Computed values

* LiEu2(CN2)I3 [Fd-3m]: r2SCAN meta-GGA per-atom electron population of the occupied Eu(5d) states 0.9, occupied Eu 5d band center relative to the valence band maximum -4.97 eV, per-atom electron population of the occupied Eu(4f) states 7.0, occupied Eu 4f band center relative to the valence band maximum -0.10 eV, per-atom electron population of the occupied C(2p) states 1.9, occupied C 2p band center relative to the valence band maximum -7.33 eV
* IrY2Ge2 [P4/mbm, No. 127]: r2SCAN meta-GGA average volume of yttrium atoms by Bader partitioning 15.4 Å^3, average volume of iridium atoms by Bader partitioning 26.7 Å^3, average volume of germanium atoms by Bader partitioning 20.6 Å^3
* KTaAs2O8 [C2/m, No. 12]: r2SCAN meta-GGA valence-band separation Ev1 − Ev2 0.06 eV
* NbAgZn2 [P4/mmm]: r2SCAN meta-GGA ΔHf -0.09 eV per atom